DFT results

compound, symmetry, case, method, remark, E_form [eV]
MgCdZn₆O₈, "P3m1, #156", "neutral zinc-site vacancy (site 1 of 2), 32-atom supercell, elemental reference states", r2SCAN+rVV10, doubtful: it includes the strain energy of another functional's geometry, 6.17